At the r²SCAN+rVV10 level, amorphous Te-Ga (16 at.% Ga, balance Te) (remark: a learned potential made the glass) shows a mass density ρm of 5.544 g/cm^3, an elastic modulus of 20.2 GPa, a mean coordination of 2.61, a mean bond length of 2.749 Å and an energy of formation from the elements of -0.0429 eV atom⁻¹.